First-principles data

β-Si3N4(0001) with 6.0 Si-H and 6.0 NH per nm², surface Si atom (bonded to 3 N, and to O of the adsorbate; 0.2 Å below the adsorbate-free surface's top heavy atom) beside reacted O2 (turned into HO2 (with H from the slab, on Si)), at a coverage of 0.67/nm² by r²SCAN+rVV10 (remark: other products may be lower) → d_min(Si–N) 1.70 Å, length of the longest silicon–nitrogen bond 1.74 Å, bond length between surface Si and adsorbate O 1.67 Å
hydroxyl-terminated α-Al2O3(0001) at a bridging OH coverage of 15.3 nm⁻², Si atom (in a molecule with no bond to the surface; bonded to 2 N and 2 C) of intact adsorbed SiMe2(NMe2)2, at a coverage of 0.73/nm² by r²SCAN+rVV10 → d_min(Si–N) 1.74 Å, length of the longest silicon–nitrogen bond 1.75 Å, d_min(Si–C) 1.86 Å, length of the longest silicon–carbon bond 1.88 Å, vertical distance above the highest heavy atom of the adsorbate-free surface 3.6 Å